Computed values

Formula	Case	Functional	Internuclear distance of the scissile Ge–Sn bond to the leaving group [Å]
intermediate in the aqueous oxidation of the Ge-Sn bond of Ge(OH)3-SnH3 (a cluster model of GeSn) by peracetic acid	3 further explicit waters, etchant at 1 mol/L, multistep oxidation; at this point: adduct	B3LYP-D4/C-PCM	2.638